{"formula": "low-density amorphous InGaZnO4 (4.75 g/cm³)", "case": "O atom (neighbours Zn at 1.86 Å (which has 3 O), Zn at 1.95 Å (4 O), In at 2.05 Å (5 O); 2.68 Å from the defect) at interstitial H (charge 0; as H on metal; nearest metals Zn at 1.6 Å, In at 2.1 Å, Zn at 3.2 Å, In at 3.5 Å and Ga at 3.6 Å)", "xc": "HSE06 on r2SCAN geometries", "remark": "a learned potential made the glass; the structure isn't a minimum in HSE06; this form is never the stable one in HSE06", "net s spin on the atom (in its PAW sphere) [electrons]": 0.003, "net p spin on the atom (in its PAW sphere) [electrons]": 0.120}
{"formula": "amorphous Ga-Zn oxide (Ga:Zn = 1:5)", "case": "O atom (neighbours Zn at 1.94 Å (which has 4 O), Zn at 1.99 Å (4 O), Zn at 2.00 Å (4 O), Ga at 2.09 Å (5 O); 2.42 Å from the defect) at interstitial H (charge 0; as H on metal; nearest metals Zn at 1.7 Å, Zn at 1.7 Å, Zn at 2.4 Å, Ga at 3.0 Å and Ga at 3.3 Å)", "xc": "LAK on r2SCAN geometries", "remark": "a learned potential made the glass; this form is never the stable one in HSE06", "net s spin on the atom (in its PAW sphere) [electrons]": 0.003, "net p spin on the atom (in its PAW sphere) [electrons]": 0.107}
{"formula": "amorphous indium gallium zinc oxide with an atomic ratio of In:Ga:Zn = 2:1:2", "case": "O atom (neighbours Ga at 1.88 Å (which has 3 O), In at 2.17 Å (5 O), In at 2.18 Å (6 O), Zn at 2.44 Å (6 O); 3.19 Å from the defect) at an O vacancy holding one H (charge 0; as H on metal; the missing O was bonded to 3 In and 1 Ga; nearest metals Ga at 1.8 Å, In at 2.4 Å, In at 2.5 Å, In at 2.6 Å and Ga at 3.4 Å)", "xc": "LAK on r2SCAN geometries", "remark": "a learned potential made the glass; it may ionize in a larger cell; this form is never the stable one in HSE06", "net s spin on the atom (in its PAW sphere) [electrons]": 0.006, "net p spin on the atom (in its PAW sphere) [electrons]": 0.058}
{"formula": "amorphous indium gallium zinc oxide with an atomic ratio of In:Ga:Zn = 1:3:6", "case": "O atom (neighbours Ga at 1.85 Å (which has 4 O), Zn at 2.02 Å (4 O), In at 2.23 Å (5 O); 2.41 Å from the defect) at an O vacancy (charge +1; the missing O was bonded to 1 In, 2 Ga and 1 Zn; nearest metals Ga at 1.7 Å, Zn at 1.9 Å, In at 2.5 Å, Ga at 2.7 Å and Ga at 3.0 Å)", "xc": "HSE06 on r2SCAN geometries", "remark": "a learned potential made the glass; it may ionize in a larger cell; this form is never the stable one in HSE06", "net s spin on the atom (in its PAW sphere) [electrons]": 0.007, "net p spin on the atom (in its PAW sphere) [electrons]": 0.016}
{"formula": "amorphous Ga-Zn-O with Ga:Zn = 5:1", "case": "Zn atom (neighbours O at 1.90, 1.90 and 2.11 Å; nearest metal Ga at 2.89 Å; 2.04 Å from the defect) at an O vacancy (charge +1; the missing O was bonded to 2 Ga and 1 Zn; nearest metals Ga at 1.8 Å, Zn at 2.0 Å, Ga at 2.7 Å, Ga at 3.2 Å and Ga at 3.7 Å)", "xc": "LAK on r2SCAN geometries", "remark": "a learned potential made the glass; this form is never the stable one in HSE06", "net s spin on the atom (in its PAW sphere) [electrons]": 0.021, "net p spin on the atom (in its PAW sphere) [electrons]": 0.027, "net d spin on the atom (in its PAW sphere) [electrons]": 0.009}
{"formula": "amorphous indium gallium zinc oxide with an atomic ratio of In:Ga:Zn = 1:1:2", "case": "O atom (neighbours Ga at 1.85 Å (which has 3 O), Zn at 2.00 Å (4 O), In at 2.26 Å (6 O); 2.75 Å from the defect) at an O vacancy (charge +1; the missing O was bonded to 1 In, 1 Ga and 2 Zn; nearest metals Ga at 1.7 Å, Zn at 2.2 Å, In at 2.4 Å, Zn at 2.9 Å and Ga at 3.2 Å)", "xc": "HSE06 on r2SCAN geometries", "remark": "a learned potential made the glass; this form is never the stable one in HSE06", "net s spin on the atom (in its PAW sphere) [electrons]": 0.005, "net p spin on the atom (in its PAW sphere) [electrons]": 0.054}
{"formula": "amorphous indium gallium zinc oxide with an atomic ratio of In:Ga:Zn = 2:1:1", "case": "O atom (neighbours Ga at 2.08 Å (which has 4 O), In at 2.10 Å (5 O), In at 2.14 Å (5 O), In at 2.35 Å (6 O); 2.44 Å from the defect) at an O vacancy holding two H (charge +1; as two H on metals; the missing O was bonded to 1 In, 1 Ga and 1 Zn; nearest metals Zn at 1.7 Å, Ga at 2.0 Å, In at 2.3 Å, Ga at 2.8 Å and Zn at 3.6 Å)", "xc": "r²SCAN", "remark": "a learned potential made the glass; the structure isn't a minimum in HSE06; this form is never the stable one in HSE06", "net s spin on the atom (in its PAW sphere) [electrons]": 0.003, "net p spin on the atom (in its PAW sphere) [electrons]": 0.060}
{"formula": "amorphous In-Zn-O with In:Zn = 1:2", "case": "In atom (neighbours O at 2.05, 2.07, 2.15 and 2.18 Å; nearest metal In at 3.14 Å; 5.0 Å from the defect) at an O vacancy holding one H (charge 0; as H on metal; the missing O was bonded to 1 In and 2 Zn; nearest metals Zn at 1.8 Å, Zn at 2.0 Å, In at 2.1 Å, In at 3.2 Å and Zn at 3.3 Å)", "xc": "LAK on r2SCAN geometries", "remark": "a learned potential made the glass; it may ionize in a larger cell; this form is never the stable one in HSE06", "net s spin on the atom (in its PAW sphere) [electrons]": 0.048, "net p spin on the atom (in its PAW sphere) [electrons]": 0.044, "net d spin on the atom (in its PAW sphere) [electrons]": 0.014}